Compound	Space group	System	observed	Functional	Remark	Magnetic moment per atom [μB per atom]
CoAg	Cmmm	-	-	DFT (PBEsol)	-	0.84
VNbO4	Cmmm, No. 65	-	-	DFT (r2SCAN)	-	0.33
BiMn2ScO6	R3, No. 146	biaxially strained by -1.6% in the (0001) plane	-	DFT (PBE)	doubtful	0.80
HfWTi2O8	C222, No. 21	biaxially strained by +2% in the (001) plane	-	revPBE	-	0.15
CdFeO2	P4/mmm, No. 123	-	-	LAK	-	0.96
MnP-type iron monophosphide	-	biaxially strained by -1% in the (001) plane	-	DFT (PBE)	-	0.00
MnRuCo2Pb2	P-3m1	-	-	DFT (r2SCAN)	-	1.05
MnFeCoPd	Amm2, No. 38	biaxially strained by +1.5% in the (001) plane	-	DFT (PBE)	-	2.18
CdMnSeTe	R3m, No. 160	ferromagnetically ordered	-	WC	-	1.25
PdCo3	P-6m2, No. 187	-	-	WC	-	1.38
CuNiF4	Cmmm, No. 65	-	-	WC	-	0.33
Li3Cr2Zn3	P4mm	-	-	DFT-LDA	-	0.95
Fe2CoPd5	P4/mmm, No. 123	-	-	r²SCAN+rVV10	-	1.30
Zr3MnFe8	R3m, No. 160	-	-	DFT (PBE)	-	1.39
Mn3Zn9B5	P-62m, No. 189	-	-	DFT (PBE)	-	0.35
V2Mo2Se3Te5	P3m1, No. 156	-	-	rev-vdW-DF2	-	0.14
MnBSbO5	P3_121, No. 152	-	-	DFT (r2SCAN)	-	0.21
Fe9CoPtPd	Pm, No. 6	-	-	DFT (PBEsol)	-	2.20
K4MnSi2O7	P-1, No. 2	-	-	PBE+U	-	0.36
NiAs-type chromium monotelluride	P6_3/mmc, No. 194	-	saturation moment per atom 1.2 μB (hexagonal pyrrhotite structure, 0 K)	LAK	-	2.00
CrBO3	R-3c	-	-	DFT (PBEsol)	-	0.60
manganese telluride (MnTe)	Fm-3m, No. 225	-	-	DFT-LDA	not the ground state	2.20
CaMnF4	I4/mcm, No. 140	+2.4% (001) biaxial strain, out-of-plane dimension fixed	-	PBEsol+U	-	0.83
Y3Fe4Al7	Immm, No. 71	-	-	DFT (PBE)	-	0.00